Simulation summary

r2SCAN + SOC gives Ca2AuP (space group P21/m) a spin-orbit-induced spin splitting in the valence band of 0.00 meV, a coefficient α of the SOC-induced valence-band spin splitting of 0.00 eV Å, a conduction-band spin splitting Δc of 0.00 meV and a spin-splitting parameter α of the conduction band of 0.00 eV Å.